Computed values

formula & system & theory & remark & result \\
\hline
a-InGaZnO$_{4}$ model prepared by cooling at 3 K/ps & Ga atom (bonded to 4 O; 3.96 Å from the defect) at an O vacancy (charge 0; the missing O was bonded to 1 In, 1 Ga and 2 Zn; nearest metals In at 1.5 Å, Ga at 1.8 Å, Zn at 2.2 Å, Zn at 2.7 Å and Ga at 3.5 Å) & LAK on r2SCAN geometries & such values missed their lab check; a learned potential made the glass; includes a lasting rearrangement of the glass & ⁷¹Ga quadrupolar coupling constant C_Q -13.4 MHz \\
amorphous In-Ga-Zn oxide (In:Ga:Zn = 2:1:1) & Ga atom (bonded to 5 O; to 6 O without the defect; 2.45 Å from the defect) at an O vacancy holding two H (charge +2; as one H on metal and a hydroxyl; the missing O was bonded to 1 In, 1 Ga and 2 Zn; nearest metals In at 1.8 Å, Zn at 2.0 Å, Zn at 2.2 Å, Ga at 2.4 Å and Zn at 3.6 Å) & DFT (r2SCAN) & such values missed their lab check; a learned potential made the glass & ⁷¹Ga quadrupolar coupling constant C_Q 16.4 MHz; electric field gradient asymmetry parameter 0.66 \\
amorphous In-Ga-Zn-O (In:Ga:Zn = 2:1:2) & Ga atom (bonded to 4 O at 1.84 to 1.97 Å), melt-quench model no. 3, without defects & r2SCAN with semicore states & such values missed their lab check; a learned potential made the glass & ⁷¹Ga quadrupolar coupling constant C_Q 29.9 MHz \\
amorphous In-Ga-Zn-O (In:Ga:Zn = 1:1:2) & Ga atom (with a share of the trapped electrons; neighbours O at 1.88, 1.88 and 1.93 Å; nearest metal Ga at 2.68 Å; 1.57 Å from the defect) at an O vacancy (charge 0; the missing O was bonded to 2 Ga and 1 Zn; nearest metals Ga at 1.6 Å, Ga at 1.6 Å, Zn at 2.4 Å, Zn at 3.2 Å and Zn at 3.6 Å) & DFT (r2SCAN) & such values missed their lab check; a learned potential made the glass & ⁷¹Ga quadrupolar coupling constant C_Q -15.1 MHz; electric field gradient asymmetry parameter 0.78 \\
amorphous In-Ga-Zn-O (In:Ga:Zn = 1:3:2) & Ga atom (bonded to 4 O at 1.82 to 1.91 Å), melt-quench model no. 3, without defects & r2SCAN with semicore states & such values missed their lab check; a learned potential made the glass; the sign means little, as η is near 1 & ⁷¹Ga quadrupolar coupling constant C_Q 21.1 MHz \\
amorphous In-Ga-Zn oxide (In:Ga:Zn = 1:2:1) & Ga atom (bonded to 5 O at 1.79 to 2.34 Å), defect-free, quenched sample 2 & r2SCAN with semicore states & such values missed their lab check; a learned potential made the glass & ⁷¹Ga quadrupolar coupling constant C_Q -31.7 MHz \\
amorphous indium-gallium oxide (1:5 In:Ga) & Ga atom (bonded to 5 O; 3.51 Å from the defect) at an O vacancy holding one H (charge +1; as H on metal; the missing O was bonded to 1 In and 3 Ga; nearest metals Ga at 2.0 Å, In at 2.3 Å, Ga at 2.4 Å, Ga at 2.9 Å and In at 3.6 Å) & HSE06 on r2SCAN geometries & such values missed their lab check; a learned potential made the glass & ⁷¹Ga quadrupolar coupling constant C_Q 14.4 MHz \\
amorphous Ga$_{2}$O$_{3}$ & Ga atom (bonded to 5 O; 3.44 Å from the defect) at an O vacancy (charge 0; the missing O was bonded to 3 Ga; nearest metals Ga at 1.5 Å, Ga at 1.6 Å, Ga at 2.2 Å, Ga at 3.4 Å and Ga at 3.5 Å) & LAK on r2SCAN geometries & such values missed their lab check; a learned potential made the glass & ⁷¹Ga quadrupolar coupling constant C_Q 15.1 MHz \\
amorphous In-Ga-Zn-O (In:Ga:Zn = 4:2:3) & Ga atom (bonded to 4 O; 3.20 Å from the defect) at interstitial H (charge -1; as H on metal; nearest metals Zn at 1.7 Å, In at 2.0 Å, Zn at 2.4 Å, Ga at 3.2 Å and In at 3.2 Å) & LAK on r2SCAN geometries & such values missed their lab check; a learned potential made the glass; usually not the lowest form at this charge & ⁷¹Ga quadrupolar coupling constant C_Q 16.5 MHz \\
amorphous In-Ga-Zn-O (In:Ga:Zn = 5:1:6) & Ga atom (bonded to 5 O; 3.75 Å from the defect) at an O vacancy holding one H (charge -1; as H on metal; the missing O was bonded to 2 In and 2 Zn; nearest metals Zn at 2.0 Å, Zn at 2.1 Å, In at 2.1 Å, In at 2.3 Å and In at 3.7 Å) & LAK on r2SCAN geometries & such values missed their lab check; a learned potential made the glass; metals trap two of the electrons, and in HSE06 such forms are almost never as stable as charge +1; includes a lasting rearrangement of the glass; the sign means little, as η is near 1 & ⁷¹Ga quadrupolar coupling constant C_Q -15.5 MHz \\
amorphous In-Ga-Zn-O (In:Ga:Zn = 1:4:1) & Ga atom (bonded to 4 O; 2.77 Å from the defect) at an O vacancy holding one H (charge -1; as H on metal; the missing O was bonded to 1 In and 2 Ga; nearest metals Ga at 1.5 Å, In at 1.6 Å, Ga at 2.3 Å, Ga at 3.3 Å and Zn at 3.6 Å) & LAK on r2SCAN geometries & such values missed their lab check; a learned potential made the glass; metals trap two of the electrons, and in HSE06 such forms are almost never as stable as charge +1 & ⁷¹Ga quadrupolar coupling constant C_Q 16.1 MHz \\
amorphous In-Ga-Zn-O (In:Ga:Zn = 1:1:4) & Ga atom (bonded to 4 O at 1.81 to 1.84 Å), melt-quench model no. 2, without defects & DFT (r2SCAN) & such values missed their lab check; a learned potential made the glass & ⁷¹Ga quadrupolar coupling constant C_Q -11.4 MHz; electric field gradient asymmetry parameter 0.36 \\
amorphous indium-gallium oxide (1:1 In:Ga) & Ga atom (bonded to 5 O; 3.61 Å from the defect) at interstitial H (charge -1; as H on metal; nearest metals Ga at 1.7 Å, In at 2.0 Å, Ga at 3.3 Å, In at 3.3 Å and In at 3.4 Å) & HSE06 on r2SCAN geometries & such values missed their lab check; a learned potential made the glass; usually not the lowest form at this charge & ⁷¹Ga quadrupolar coupling constant C_Q 21.6 MHz \\
amorphous In-Ga-Zn oxide (In:Ga:Zn = 10:1:1) & Ga atom (bonded to 5 O; 3.98 Å from the defect) at an O vacancy (charge 0; the missing O was bonded to 3 In; nearest metals In at 1.3 Å, In at 1.9 Å, In at 2.5 Å, In at 3.6 Å and In at 3.6 Å) & HSE06 on r2SCAN geometries & such values missed their lab check; a learned potential made the glass; includes a lasting rearrangement of the glass; the sign means little, as η is near 1 & ⁷¹Ga quadrupolar coupling constant C_Q -13.2 MHz \\
amorphous In-Ga-Zn oxide (In:Ga:Zn = 2:2:1) & Ga atom (bonded to 4 O at 1.86 to 1.92 Å), defect-free, quenched sample 1 & LAK on r2SCAN geometries & such values missed their lab check; a learned potential made the glass; the sign means little, as η is near 1 & ⁷¹Ga quadrupolar coupling constant C_Q -14.4 MHz \\
amorphous In-Ga-Zn oxide (In:Ga:Zn = 3:1:2) & Ga atom (bonded to 5 O; to 4 O without the defect; 3.27 Å from the defect) at an O vacancy (charge +2; the missing O was bonded to 2 In, 1 Ga and 1 Zn; nearest metals In at 2.1 Å, In at 2.3 Å, Ga at 2.4 Å, Zn at 2.9 Å and Ga at 3.3 Å) & HSE06 on r2SCAN geometries & such values missed their lab check; a learned potential made the glass; includes a lasting rearrangement of the glass; the sign means little, as η is near 1 & ⁷¹Ga quadrupolar coupling constant C_Q -24.2 MHz \\